Computed values

The reaction O-H* + HfCl4 → O-HfCl3* + HCl at a full inhibitor layer of butyl(dimethylamino)dimethylsilane (bound by SiMe2(nBu)(NMe2) + H* → SiC6H15* + C2H7N; 2.5 per nm²) on amorphous HfO2 with 6.7 OH per nm² (1.19 nm² cell) was studied in HSE06-D3(BJ)//r2SCAN+rVV10 (remark: not checked against measurements; one patch of a glass that a learned potential made; the top may be a constrained point on the way into the layer), where its transition-state level, with the zero of energy at the separated reactants equals 0.72 eV and its transition-state destabilization by the inhibitor (positive if raised), inhibited minus uninhibited surface at their respective best sites equals 2.49 eV.